When rhombohedral Bi (space group R-3m) (+1.6% biaxial strain in (11-20), no Poisson relaxation) is calculated with mBEEF, the electronic DOS in a window of about ±0.2 eV centered on the Fermi energy is 0.088 states/eV per atom, the elastic strain energy is 3.247 meV atom⁻¹ and the average of the two in-plane principal stresses (tension taken as positive) is 1.189 GPa. We ran GGA-PBEsol on GeSi5C6 (space group C222) and found that its bulk elastic modulus is 215 GPa.